## (110) face of rutile TiO2 without adsorbates, etch step CF4(g) → CF3 (on 1 O and 1 Ti) + F (on 1 Ti) (CF4 breaking its C-F bond), 1.15 nm² surface cell
transition-state theory on rev-vdW-DF2//r2SCAN+rVV10 results
remark: not checked against measurements; sensitive to the slab's thickness
base-10 logarithm of the forward rate per unoccupied site in s⁻¹, from the gas at 1 Torr, 25 °C: -31.8
base-10 logarithm of the forward rate per unoccupied site in s⁻¹, from the gas at 1 Torr, 250 °C: -17.1
base-10 logarithm of the forward rate per unoccupied site in s⁻¹, from the gas at 1 Torr, 600 °C: -9.0
log10 of the rate constant (s⁻¹) from the adsorbed state at 25 °C: -25.3
log10 of the rate constant (s⁻¹) from the adsorbed state at 250 °C: -9.1
log10 of the rate constant (s⁻¹) from the adsorbed state at 600 °C: -0.4

## SiH4 on Mo(110) bearing a (2×1) half layer of O at threefold sites, molecularly adsorbed at 0.89 per nm²
vdW-DF2 results
remark: not checked against measurements; at best metastable, as a reacted form is lower in r2SCAN+rVV10
adsorption energy (negative if bound): -0.25 eV

## clean Ru(0001), reaction [C5H14NSi]* + Hf(MeCp)2Me(OMe) → Me* + [C5H14NSi]Hf(MeCp)2(OMe)* (Hf(MeCp)2Me(OMe) = methoxo(methyl)bis(methylcyclopentadienyl)hafnium) at a full inhibitor layer of (dimethylamino)trimethylsilane (bound by SiMe3(NMe2) → SiC5H14N* + ½ H2; 1.9 per nm²), 1.57 nm² supercell
r2SCAN+rVV10 results
remark: not checked against measurements; from a constrained structure, not a true saddle
apparent activation energy relative to the separated reactants: 1.86 eV
activation barrier from the adsorbed state: 2.55 eV

## freestanding ZnO thin film with (0001) orientation and 6 cation layers derived from the wurtzite structure (P63mc), 2 H⁺ on the negative surface balanced by as many NH2⁻ on the positive surface, adsorbed in a 36 Å² (2×2) cell
r2SCAN+rVV10 results
remark: not checked against measurements
mean Bader charge of the cations in cation layer 1 from the face the polarization points toward: 1.23 e
mean Bader charge of the cations in cation layer 2 from the face the polarization points toward: 1.27 e
mean Bader charge of the cations in cation layer 3 from the face the polarization points toward: 1.27 e
mean Bader charge of the cations in cation layer 4 from the face the polarization points toward: 1.27 e
mean Bader charge of the cations in cation layer 5 from the face the polarization points toward: 1.27 e
mean Bader charge of the cations in cation layer 6 from the face the polarization points toward: 1.26 e

## O3 adsorbed on bare TiN(100), coverage 0.86 per nm², reacted: split into 3 × O (on Ti), 2 O-O bonds opened
rev-vdW-DF2 results
remark: the same calculation in r2SCAN+rVV10 missed its lab check; other products may be lower
reactive chemisorption energy, gas-phase reference (negative = exothermic): -9.51 eV

## tantalum nitride Ta4N3 (space group I4/mmm, #139), Al substitutional on N, ordered alloy, lowest of the nonequivalent sites, rich conditions capped by the pure elements or the onset of spontaneous vacancies, other compounds excluded
PBEsol on r2SCAN geometries results
remark: not checked against measurements
solution energy of Al under Ta-rich conditions, relative to bulk Al: 5.70 eV
solution energy of Al under N-rich conditions, relative to bulk Al: 7.04 eV

## Si(100) 2×1 with both atoms of every dimer bearing one H, etch step (*Si)2(*SiH)SiCl + Cl2(g) → (*Si)2SiCl2 + *SiHCl (Cl2 breaking the Si-Si dimer bond), 1.18 nm² surface cell
r2SCAN+rVV10 results
remark: not checked against measurements
pre-reaction adsorption energy, negative for a bound state: -0.26 eV
energy of the product relative to the separated reactants: -3.40 eV

## adlayer of CoCp on Si-terminated CoSi2(111), surface cell area 1.12 nm²
rev-vdW-DF2 results
surface work function at 0.9 adsorbates/nm²: 4.13 eV
Bader net charge per adsorbed species (mean) at 0.9/nm²: 0.17 e
surface work function at 1.8 adsorbates/nm²: 3.65 eV
Bader net charge per adsorbed species (mean) at 1.8/nm²: 0.09 e
surface work function at 2.7 adsorbates/nm²: 3.42 eV
Bader net charge per adsorbed species (mean) at 2.7/nm²: 0.03 e

## HfZrO4 (HZO) (space group Pc, #7), interstitial N atom, polar orthorhombic phase, Hf and Zr in alternate (001) planes, charge -3, on the O site with 2 Zr at 2.04 to 2.16 Å and 1 Hf at 2.13 Å, atom: N with 2 Hf at 2.07 to 2.14 Å, 2 Zr at 2.10 to 2.24 Å and 4 O at 2.32 to 2.53 Å, part of the defect
PBEsol ΔSCF on r2SCAN geometries results
remark: such values missed their lab check; metastable, as the same atoms form a lower defect
ΔE_B(N 1s) relative to N_O (q = -1): -0.56 eV

## clean Cu(111), N atom (bonded to H, N and C) of intact adsorbed benzotriazole, surface coverage 1.14 nm⁻²
r2SCAN on r2SCAN+rVV10 geometries results
atoms-in-molecules (AIM) charge on N in the ground state: -0.87 e
N Bader charge (core-hole state, incl. hole charge): -1.01 e
number of electrons gained by the adsorbate on core-hole formation from Bader analysis, which overestimates the charge transfer: 0.92

## clean W(110), trichloro(propyl)silane adsorbed, 1.13 nm² supercell
rev-vdW-DF2//r2SCAN+rVV10 results
remark: this method missed its lab check on desorption
molecular E_ads, negative for exothermic adsorption: -0.82 eV

## a-WO3 surface (4.1 OH nm⁻²) representing the native oxide of tungsten, ethanol adsorbed, 1.46 nm² supercell
ωB97M-V//r2SCAN+rVV10 results
remark: not checked against measurements; one patch of a glass that a learned potential made
molecular E_ads, negative for exothermic adsorption: -0.88 eV

## decomposition of surface-bound CH3CH2CH2CH3 to surface-bound CH3CH2CH2CH2 and hydrogen adatom on Ir(111)
rev-vdW-DF2 results
remark: this method missed its lab check
intrinsic activation energy of the surface step, from the adsorbed reactant: 0.59 eV
transition-state energy relative to the gas-phase reactant: 0.06 eV

## LuAg2 intermetallic (space group I4/mmm, #139), r2SCAN-relaxed structure
PBEsol + Boltzmann transport with a constant mean free path results
remark: not checked against measurements
transverse orbital magnetoresistance ratio averaged over three axes for field times mean free path of 100 T nm: 0.93 %
transverse orbital magnetoresistance ratio averaged over three axes for field times mean free path of 1000 T nm: 22 %
three-axis-averaged longitudinal orbital magnetoresistance at Bλ = 100 T·nm: 0.30 %
three-axis-averaged longitudinal orbital magnetoresistance at Bλ = 1000 T·nm: 12 %

## one Bi atom on free-standing monolayer h-BN with a 21.8° tilt boundary of pentagons and heptagons, with N-N bonds, at the transition state for passing through
r2SCAN+rVV10 results
height above the mid-plane of the sheet: -0.31 angstrom
net Bader charge of Bi: 1.24 e
μ_Bi (Hirshfeld): 0.53 μ_B
N↑ − N↓: 1 μ_B
closest Bi–N distance: 2.07 angstrom
closest Bi–B distance: 2.14 angstrom

## silicon-doped wurtzite Al0.75Sc0.25N (12.5% of the cation sites) with 4.17% compensating cation vacancies, fully relaxed Al28Sc12Si6N48 supercell, one special quasi-random structure
r2SCAN meta-GGA results
remark: the same calculation in r2SCAN+rVV10 missed its lab check
high-frequency dielectric constant perpendicular to the c axis: 4.82
electronic contribution-only relative permittivity ε_∞,33, 3 ∥ c: 5.00

## Heusler Cu2HfAl (space group Fm-3m)
RPBE results
remark: not checked against measurements
squared Drude plasma energy: 30.7 eV²

## Ge–H bond scission by HF(aq) in the Ge(SiH3)F2–H cluster model of SiGe, with 3 extra explicit water molecules and 1 M etchant, via an associative route
DLPNO-CCSD(T)/CBS//B3LYP-D4 plus ωB97M-V/SMD solvation results
remark: this method missed its lab check; the change with temperature is unreliable; ωB97M-V's barriers for Ge and SiGe are far above those from measured etch rates
base-10 logarithm of the per-bond Eyring rate in s⁻¹ at 80 °C and an etchant concentration of 1 mol L⁻¹: -8.4

## uncharged aqueous species [Ga(OH)3(H2O)2], trigonal-bipyramidal geometry, singlet state
ωB97M-V/SMD//B3LYP-D4 with no outer waters results
Wiberg index W_Ga–OH: 0.66
Ga–OH2 Wiberg bond index: 0.29

## gas-phase dissociative ionization e⁻ + GeEt3Cl → GeEt2Cl + C2H5⁺ + 2 e⁻
ωB97M-V//ωB97X-D3(BJ) results
remark: not checked against measurements
thermochemical reaction threshold ΔE(0 K): 11.24 eV

## amorphous In-Ga-Zn oxide (In:Ga:Zn = 3:1:2), O atom (bonded to 3 In and 1 Ga at 1.87 to 2.52 Å), defect-free, quenched sample 1
HSE06 on r2SCAN geometries results
remark: such values missed their lab check; a learned potential made the glass; the sign means little, as η is near 1
¹⁷O C_Q: -3.19 MHz

## initially bare (10-10) surface of AlN after replacing 4.3 N per nm² with 3 F each, 0.93 nm² surface cell
r2SCAN+rVV10 results
remark: a rebuilt layer, which a real surface needn't reach; from a provisional projection
mean ICOHP in the unmodified structure for the back bonds to N that remain intact when surface Al binds 3 added F and is lifted: -7.38 eV
ICOHP on the modified surface averaged over the intact backbonds to N neighbors of a raised surface Al bearing 3 added F: -5.97 eV

## bare C54-TiSi2(001), full inhibitor layer of (dimethylamino)trimethylsilane (bound by SiMe3(NMe2) → SiC3H9* + C2H6N*), 1.57 nm² cell, 1.3 molecules per nm²
r2SCAN+rVV10 results
remark: the slab has a lower form
diameter of the largest hole left once the weakest-bound molecule is removed: 7.2 angstrom
θ_vdW: 0.69
largest opening diameter: 2.9 angstrom
average elevation of the molecules' outermost atoms above the surface: 4.4 angstrom

## alpha-quartz silicon dioxide, Pb substitutional on Si, net charge 0 e
r2SCAN meta-GGA results
remark: such values missed their lab check
initial-state contribution to the O 1s XPS binding-energy shift from the pristine crystal, averaged over 4 atoms 2.0 Å from the defect centre: 0.12 eV
initial-state ΔBE(O 1s) vs. defect-free crystal (single atom at r = 3.4 Å from defect center): 0.16 eV
mean O 1s BE shift vs. defect-free bulk in the initial-state approximation (4 atoms 3.5 Å from the defect centre, lower-valued of 2 groups at this distance): 0.11 eV
O 1s BE shift vs. defect-free bulk in the initial-state approximation (single atom 3.5 Å from the defect centre, higher-valued of 2 environments at this distance): 0.15 eV
initial-state ΔBE(O 1s) vs. defect-free crystal (single atom at r = 4.0 Å from defect center): -0.05 eV

## isolated neutral Br–Lu diatomic system, head-on impact, CM-frame energies, lowest electronic state obtained
scalar-relativistic r2SCAN results
remark: not checked against measurements
apsis of the collision at 1000 eV: 0.673 angstrom
apsis of the collision at 3000 eV: 0.4967 angstrom

## In-Ga-Zn oxide (amorphous, 4:2:3 metal atomic ratio), In atom (bonded to 6 O; 2.68 Å from the defect) at interstitial H (charge -1; as a hydroxyl; nearest metals Zn at 2.6 Å, In at 2.6 Å, In at 2.7 Å, Ga at 2.8 Å and Ga at 3.1 Å)
LAK on r2SCAN geometries results
remark: such values missed their lab check, which had only other elements; a learned potential made the glass; it may ionize in a larger cell; metals trap two of the electrons, and in HSE06 such forms are almost never as stable as charge +1
C_Q(¹¹⁵In): 127 MHz

## clean amorphous InGaZnO4 surface, surface Zn atom (bonded to 3 O, and to F of the adsorbate; 1.6 Å below the adsorbate-free surface's top heavy atom; one of 2 alike) beside reacted ClF3 (split into ClF2 (on In and O) and F (on Zn)), surface coverage 0.86 nm⁻²
r2SCAN ΔSCF on r2SCAN+rVV10 geometries results
remark: its lab check passed, but had no case like this; one small patch, and a learned potential made the glass; its calibration, in a metal, may not carry over; other products may be lower
Zn 2p3/2 XPS binding energy referred to the vacuum level of the surface before adsorption and calibrated to a single measured peak: 1027.39 eV

## CH2CH* → C2H2* + H* on the Sc/Si-terminated ScSi(010) surface (lattice constants c < a < b)
harmonic transition-state theory on optB88-vdW//rev-vdW-DF2 results
remark: the same calculation in rev-vdW-DF2 missed its lab check on barriers
lg(k_fwd/s⁻¹) at 200 °C: 0.7
lg(k_fwd/s⁻¹) at 300 °C: 2.7
lg(k_fwd/s⁻¹) at 400 °C: 4.1

## adsorption structure of HCOOH on bare, non-hydroxylated m-HfO2(-111), coverage 0.76 per nm², reacted: split into CHO2 (on Hf) and H (on O), 1 O-H bond opened
rev-vdW-DF2//r2SCAN+rVV10 results
remark: other products may be lower
reactive chemisorption energy, gas-phase reference (negative = exothermic): -2.54 eV

## Y6Pt13Ga4 intermetallic (space group Im-3m, #229), r2SCAN-relaxed structure
r2SCAN with spin–orbit coupling + Boltzmann transport with a constant relaxation time results
remark: the same calculation in r2SCAN missed its lab check on Hall coefficients for a constant mean free path; the mean Hall coefficient's sign depends on the scattering that is assumed
ordinary R_H (295 K, B → 0): -9.55 ×10⁻¹⁰ m³/C

## zinc-blende gallium(III) phosphide, interstitial Zn atom, at the chemical-potential limit giving the lowest formation energy, Δμ(Zn) = 0 eV (elemental reference)
r2SCAN with HSE06 band edges results
remark: a lower state may be missing; the guest may have taken a host atom's site; not checked against measurements
ΔE_f(q = 0) with the Fermi energy at the VBM: 3.08 eV

## a-HfO2 on a-In3GaZn2O8, O atom (bonded to 2 Zn at 1.90 to 2.15 Å, 1 Ga at 2.04 Å and 1 In at 2.07 Å; 6.4 Å into the amorphous In3GaZn2O8 from the interface) in a stack
r2SCAN ΔSCF on HSE06 geometries results
remark: atoms' shifts narrowly missed their lab check; one small model of the interface
O 1s core-electron binding energy shift (ΔCEBE), with the a-In3GaZn2O8 interior average set to zero: -0.37 eV